According to rev-vdW-DF2, the band of the Si-O stretch of OH bonded to Hf and Si (one mode per cell) at the reacting site after the step O-HfCl3* + MeOH → O-HfCl2(OMe)* + HCl (earlier: HfCl4 binds at O-H and loses Cl as HCl) on α-cristobalite SiO2(101) with 4.9 single silanols per nm² (1.6 nm² cell) (remark: not checked against measurements; the product may have lower forms) has an out-of-plane IR intensity per cell of 57 km/mol.